SevenNet-l3i5 (machine-learned potential) gives a neutral vacant Zn site (site 1 of 2) in CaAu6Zn6 [C2/m] (26-site supercell, all Δμ = 0 relative to the elemental phases) a defect formation enthalpy ΔH_f of 0.66 eV.

DFT (PBEsol) predicts that W7Cr6 [R-3m] has a wavenumber of the lowest-lying optical phonon at the Brillouin zone centre (negative if imaginary) of 75.26 cm⁻¹.

DFT (PBEsol) predicts that the (110) face of LaYInGa [P4mm] (5.2 Å slab) has a surface formation energy of 0.99 J m-2.

mBEEF gives a Zr-on-Cu substitution in chalcopyrite CuInTe2 (1 out of 8) (remark: doubtful: it includes the strain energy of another functional's geometry) an energy of substitution of 0.58 eV.